Q: What does B3LYP-D4/C-PCM with no outer waters give for aqueous [Ge(C2H3O2)(C2H4O2)(OH)3] (trigonal bipyramidal, singlet, ligand bound by 2 carboxyl O, protonated at carboxyl O; ligand, in any protonation state: acetate)?
A: The length of the shortest bond between Ge and a carboxyl O of the ligand is 1.890 angstrom, the longest bond distance between Ge and a carboxyl O of the ligand is 2.146 angstrom, the smallest Ge–O bond length to a hydroxido ligand is 1.776 angstrom and the longest Ge–O(hydroxo) distance is 1.792 angstrom.